Crystal & Symmetry & System & Functional & Remark & Result \\
\hline
4H-SiC & P6$_3$mc, hexagonal & pair made of Be on the Si site and an O interstitial defect, 4H polytype, charge -2, Cs symmetry, local vibrational mode: the 2nd highest of 5, mostly of atoms other than the defect's O and Be & r2SCAN & - & change in harmonic vibrational frequency when carbon-13 replaces one carbon-12 atom 1.87 Å from the defect's beryllium -26.9 cm-1 \\
Si & - & pair made of substitutional C and a F interstitial defect, charge +1, C1 but nearly Cs symmetry, local vibrational mode: the 4th highest of 4 & r2SCAN & - & harmonic vibrational frequency shift on substituting ¹³C for the defect's ¹²C -16.2 cm-1 \\
low quartz (SiO$_2$) & - & pair made of C on the Si site and Mg on the Si site, charge -1, C1 symmetry, local vibrational mode: the 2nd highest of 2 & r2SCAN & its lab check passed, but had no case like this & harmonic vibrational frequency shift on substituting ¹³C for the defect's ¹²C -32.4 cm-1 \\
GaN & - & N-on-Ga antisite, charge 0, C3v symmetry, local vibrational mode: the 2nd highest of 4 found about its light atoms, degenerate, in a phonon gap & r2SCAN & its lab check passed, but had no case like this; the structure may be metastable in r2SCAN; further local modes may be missing; may depend on the cell's size and k-points & harmonic ¹⁴N → ¹⁵N isotope shift for the defect N atom -5.8 cm-1 \\
sapphire (Al$_2$O$_3$) & - & pair made of La on the Al site and a H interstitial defect, charge -1, C1 symmetry, local vibrational mode: the 2nd highest of 3 & r2SCAN & - & H→D isotope shift of the defect's harmonic vibrational frequency -397.6 cm-1; H/D wavenumber ratio in the harmonic approximation on deuteration of the defect 1.375 \\
baddeleyite-type HfO$_2$ & - & pair made of C on the O site and Ta on the Hf site, charge -1, at a 4-fold site of O, C1 symmetry, local vibrational mode: the only one, mainly a stretch of Ta-C & r2SCAN & its lab check passed, but had no case like this & harmonic vibrational frequency shift on substituting ¹³C for the defect's ¹²C -29.8 cm-1 \\
monoclinic ZrO$_2$ & - & pair made of F on the O site and a H interstitial defect, charge 0, at a 3-fold site of O, C1 symmetry, local vibrational mode: the 2nd highest of 3 & r2SCAN & - & H→D isotope shift of the defect's harmonic vibrational frequency -374.6 cm-1; H/D wavenumber ratio in the harmonic approximation on deuteration of the defect 1.393 \\
sinoite (Si$_2$N$_2$O) & - & pair made of a N-on-O antisite and an O monovacancy, charge -1, Cs symmetry, local vibrational mode: the 2nd highest of 2, in a phonon gap & r2SCAN & its lab check passed, but had no case like this; the structure may be metastable in r2SCAN; may lie within the host's longitudinal optical band & harmonic ¹⁴N → ¹⁵N isotope shift for the defect N atom -4.0 cm-1 \\